We ran rev-vdW-DF2 on the reaction Sc(acac)3(g) + SiH3CH3(g) → ScSi(s) + 9/4 CH3C(O)CHCCH2(g) + 15/4 CO(g) + 19/4 H2(g) + CH4(g) (acac: acetylacetonate) (remark: this method missed its lab check, putting depositions too far uphill) and found that its ZPE-uncorrected reaction energy (electronic energies only) is 14.43 eV, its ΔG at 200 °C with each gas at 1 bar is 6.31 eV, its ΔG at 300 °C with each gas at 1 bar is 4.88 eV and its ΔG at 400 °C with each gas at 1 bar is 3.44 eV.

When the reaction 3 WOF4(g) + 3/2 CH3CH(CH3)OH(g) → W(s) + 2 WF6(g) + 9/2 CO(g) + 6 H2(g) is calculated with rev-vdW-DF2 (remark: this method missed its lab check, putting depositions too far uphill), the ZPE-uncorrected reaction energy (electronic energies only) is 9.90 eV, the ΔG at 200 °C with each gas at 1 bar is 3.56 eV, the ΔG at 300 °C with each gas at 1 bar is 2.53 eV and the ΔG at 400 °C with each gas at 1 bar is 1.49 eV.

When the reaction MoBr4(g) + NH3(g) → MoN(s) + 2 Br2(g) + 3/2 H2(g) is calculated with r2SCAN+rVV10//rev-vdW-DF2 (remark: this method missed its lab check, putting depositions too far uphill), the ZPE-uncorrected reaction energy (electronic energies only) is 3.14 eV, the ΔG at 200 °C with each gas at 1 bar is 2.24 eV, the ΔG at 300 °C with each gas at 1 bar is 2.12 eV and the ΔG at 400 °C with each gas at 1 bar is 2.00 eV.

When the reaction Ti(N(CH3)2)3Cp(g) + SiH3CH3(g) → TiSi(s) + 3 CH3NCH2(g) + 5/2 C2H4(g) + CH4(g) is calculated with RPBE//rev-vdW-DF2 (remark: this method missed its lab check, putting depositions too far uphill), the ZPE-uncorrected reaction energy (electronic energies only) is 2.38 eV, the ΔG at 200 °C with each gas at 1 bar is -1.13 eV, the ΔG at 300 °C with each gas at 1 bar is -1.83 eV and the ΔG at 400 °C with each gas at 1 bar is -2.51 eV.